Simulation summary

- SmAg2Zn3 (P6/mmm), (10-11) surface: r²SCAN surface energy 1.24 J/m2
- tetragonal AlFeMn (P4/nmm), (102) face: r²SCAN surface energy 1.83 J/m2
- monoclinic AlAgSeS (Cc), (20-1) face: r²SCAN+rVV10 surface energy 0.62 J/m2
- cubic GeS2 (germanium disulfide) (Fd-3m), (100) face: r²SCAN surface energy 0.12 J/m2
- tetragonal SnZn2Se4 (I-42m), (101) face: r²SCAN surface energy 0.32 J/m2
- Sc2GeP (Cmcm), (131) surface: r²SCAN surface energy 1.15 J/m2
- stannite silver zinc tin sulfide, (110) face: r²SCAN+rVV10 surface energy 0.62 J/m2
- cubic Au3Y3Sb4 (I-43d), (411) face: r²SCAN (remark: perhaps lowered by a distortion) surface energy 0.97 J/m2